{"compound": "TiS₃ (titanium sulfide)", "space_group": "No. 11", "method": "r2SCAN+rVV10", "mean phonon frequency (Ti) [cm-1]": 259, "mean phonon frequency (S) [cm-1]": 256}
{"compound": "Ba₂P₂TeO₉", "space_group": "No. 2", "method": "DFT-r2SCAN", "mean phonon frequency (Ba) [cm-1]": 98, "mean phonon frequency (P) [cm-1]": 631, "mean phonon frequency (Te) [cm-1]": 179, "mean phonon frequency (O) [cm-1]": 472}
{"compound": "NbPt2", "space_group": "Immm", "method": "DFT-r2SCAN", "mean phonon frequency (Nb) [cm-1]": 178, "mean phonon frequency (Pt) [cm-1]": 119}
{"compound": "SrMgSi", "space_group": "Pnma", "method": "DFT-r2SCAN", "mean phonon frequency (Sr) [cm-1]": 108, "mean phonon frequency (Mg) [cm-1]": 211, "mean phonon frequency (Si) [cm-1]": 214}
{"compound": "LaCo₂Ge₂ (lanthanum cobalt germanide)", "space_group": "No. 139", "method": "DFT-r2SCAN", "mean phonon frequency (La) [cm-1]": 107, "mean phonon frequency (Co) [cm-1]": 190, "mean phonon frequency (Ge) [cm-1]": 179}
{"compound": "MnZrSe3", "space_group": "P21/m", "method": "r2SCAN+rVV10", "mean phonon frequency (Mn) [cm-1]": 138, "mean phonon frequency (Zr) [cm-1]": 147, "mean phonon frequency (Se) [cm-1]": 143}
{"compound": "TlSc2F7", "space_group": "Cmmm", "method": "DFT-r2SCAN", "mean phonon frequency (Tl) [cm-1]": 46, "mean phonon frequency (Sc) [cm-1]": 303, "mean phonon frequency (F) [cm-1]": 275}
{"compound": "monoclinic InSe", "space_group": "C2/m", "method": "r2SCAN+rVV10", "mean phonon frequency (In) [cm-1]": 112, "mean phonon frequency (Se) [cm-1]": 141}
{"compound": "La₃FeO₆ (lanthanum iron oxide)", "space_group": "No. 36", "method": "r2SCAN+U", "mean phonon frequency (La) [cm-1]": 138, "mean phonon frequency (Fe) [cm-1]": 271, "mean phonon frequency (O) [cm-1]": 362}